Simulation summary

According to LC-ωPBE + transition-state theory with a kT/h prefactor, non-defect Si-O bond near the interface of a-InGaZnO₄ covered by a-SiO₂ (0.4 Å into the amorphous InGaZnO4 from interface 1, total charge 0, reaction: among the atoms of Si-O + a free H atom, a step that breaks In-O, In-O and Zn-O and forms In-O, Zn-O, Zn-O and O-H) (remark: one path at one site in one model; a more direct path may be much lower; not checked against measurements) has a log₁₀ of the forward reaction rate (s⁻¹) including zero-point energy at 125 °C of 9.2 and a log₁₀ of the forward reaction rate (s⁻¹) including zero-point energy at 400 °C of 10.9.

According to r2SCAN meta-GGA, Ru on a lattice site (Ru(Re)) in Re in P6₃/mmc (remark: not checked against measurements) has a solution energy of Ru relative to bulk Ru of -0.23 eV.

At the HSE06 hybrid DFT level, the Σ15 (5-12)[11-2] symmetric tilt grain boundary in diamond-cubic Si (remark: not checked against measurements; may depend on the cell's size) shows an interfacial energy of the grain boundary of 0.808 J/m2.

According to ωB97M-V//ωB97X-D3(BJ), the gas-phase dissociative ionization e⁻ + GaCl2(Me-amd) → GaCl(Me-amd) + Cl⁺ + 2 e⁻ (Me-amd: N,N'-dimethylacetamidinato) (remark: not checked against measurements) has a thermochemical threshold at 0 K of 17.51 eV.

According to HSE06 hybrid DFT, Al substituting for Zr (Al(Zr)) in monoclinic ZrO₂ (net spin 1 μB at charge 0 and 0 μB at charge -1) (remark: the same atoms are lower as another defect; the host also self-traps holes; such energies were too low in their lab check) has a vertical absorption energy for exciting a valence band electron to the defect at charge 0 of 2.38 eV.

According to PBEsol ΔSCF on r²SCAN geometries, a H interstitial adjacent to Si substituting for Al (Hᵢ–Si(Al)) in corundum (Al₂O₃) (charge 0, atom: Si with 1 H at 1.39 Å and 5 O at 1.75 to 1.95 Å, part of the defect) (remark: such values missed their lab check; the frozen core may make Si's shifts 10 to 20% too large) has a Si 2p core-level shift with respect to Si_Al in the +1 charge state of -1.79 eV.

At the r²SCAN+rVV10//rev-vdW-DF2 level, the reaction CH3CH2CHC* → CH3CHCHC* + H* on Al/Ni-terminated NiAl(110) (remark: the same calculation in rev-vdW-DF2 missed its lab check) shows an activation energy from the adsorbed reactant of 1.03 eV.

At the optB88-vdW//rev-vdW-DF2 level, the reaction Ir(hfac)(CO)2* + O* → Ir(hfac)(CO)* + CO2* on Ir(111) (hfac: hexafluoroacetylacetonate) (remark: this method puts whole depositions too far uphill) shows a ΔE of reaction with adsorbates at infinite separation of 0.55 eV.

At the HSE06 hybrid DFT level, a N vacancy defect adjacent to Si on the N site (Vac(N)–Si(N)) in beta-Si₃N₄ (charge +1, spin 1/2, on the N site with 3 Si at a mean 1.73 Å and the N site with 3 Si at a mean 1.74 Å, about C1 symmetry, nucleus: Si with 2 N at 1.79 to 1.82 Å and 1 Si at 2.22 Å, 2.62 Å from the atom with the most spin) (remark: the isotropic part lacks core polarization) shows a ²⁹Si A-tensor principal component of least magnitude of 43.2 MHz, a ²⁹Si principal hyperfine coupling constant (intermediate in magnitude) of 73.5 MHz and a silicon-29 hyperfine interaction along the principal axis of strongest coupling of 82.4 MHz.

According to LAK on r²SCAN geometries, a Zn atom (bonded to 4 O; 3.09 Å from the defect) at an O vacancy holding one H (charge -1; as H on metal; the missing O was bonded to 1 In and 3 Zn; nearest metals In at 1.4 Å, Zn at 1.8 Å, Zn at 2.1 Å, Zn at 2.7 Å and Zn at 3.3 Å) in amorphous In-Zn-O with In:Zn = 1:3 (remark: such values missed their lab check; a learned potential made the glass; it may ionize in a larger cell; metals trap two of the electrons, and in HSE06 such forms are almost never as stable as charge +1) has a zinc-67 quadrupolar coupling C_Q of -26.1 MHz.

At the r²SCAN+rVV10 level, MeSO3H adsorbed on bare β-Mo2N(001) (coverage 0.69 per nm², reacted: split into CH3SO2 (on Mo) and OH (on Mo), 1 S-O bond opened) (remark: this method missed its lab check; the surface is metastable, as it has a lower form; other products may be lower) shows a reactive adsorption energy E_ads vs. gas-phase adsorbate (more negative = stronger binding) of -4.27 eV.

According to r²SCAN+rVV10, wurtzite AlN alloyed with Ca and Si at 8.33% and 8.33% of the cation sites, respectively (stress-free, one quasi-random Al40Ca4Si4N48 cell, single domain) (remark: not checked against measurements) has a stress-form piezoelectric constant (e33) of 1.52 C/m², a stress-form piezoelectric constant (e31) of -0.53 C/m², a stress-form piezoelectric constant (e15) of -0.37 C/m² and an effective piezoelectric stress coefficient e31,f of a clamped film of -1.04 C/m².